First-principles data

Crystal	Space group	Method	Remark	Result	measured
Rb3Ho3US8	R-3m	HSE	4f levels left out	calculated band gap 2.75 eV	-
C₄H₅CdN₃O₆	No. 14	HSE	-	calculated minimum direct band gap 5.25 eV; calculated fundamental gap including spin–orbit effects 5.25 eV	-
Zn₂Cu₃Ba	No. 191	r²SCAN	-	volume per atom 17.8 A^3/atom	-
Pu₂KI₆	No. 162	r2SCAN+U	-	absolute local spin moment on Pu including SOC 5.15 μ_B; spin contribution to the total magnetic moment with SOC 10.72 μB per formula unit	-
Ga₃Au₄MgBa₂	No. 115	r²SCAN	-	volume per atom 23.3 A^3/atom	-
cubic perovskite YbCsF₃	-	r²SCAN	-	Yb 5d partial density of states at the Fermi level per eV per Yb atom 0.001; Yb 4f partial density of states at the Fermi level per eV per Yb atom 1.40; F 2p partial density of states at the Fermi level per eV per F atom 0.003	-
NiCo₃Cr	No. 2	r²SCAN	-	average QTAIM charge of Cr 0.72 e; average QTAIM charge of Co -0.15 e; average QTAIM charge of Ni -0.27 e	-
Sn₂CoFe	No. 10	r²SCAN	-	G-modulus 57.9 GPa; Young's modulus 147 GPa; Poisson coefficient 0.27; volumetric mass density 8.26 g/cc; bulk modulus 107 GPa; universal anisotropy factor A_U 0.27	-
Na2UO4	Pccn	r2SCAN shifted to the HSE06 gap	-	optical absorption edge at 1 μm⁻¹ (direct transitions only) 4.44 eV; calculated absorption edge offset above E_g 0.47 eV; optical absorption edge at 10 μm⁻¹ (direct transitions only) 4.66 eV; α at 589 nm (direct transitions only) 0.00 per μm; ideal solar cell efficiency for a 0.5 μm thick absorber with direct absorption only 0.0 %	-
pyrite-type MgF₂	-	r²SCAN	-	bulk modulus 116 GPa	bulk modulus = 123 GPa (PdF2 type)
Fe₂MnLa₂	No. 12	r²SCAN	-	mean local plus induced spin moment per Mn atom 3.42 μ_B; mean local plus induced spin moment per Fe atom 2.08 μ_B	-
OsRb₄O₄	No. 87	HSE	-	maximum absolute local magnetic moment on Os (atomic-sphere integration) 0.86 μ_B; maximum absolute local magnetic moment on O (atomic-sphere integration) 0.14 μ_B	-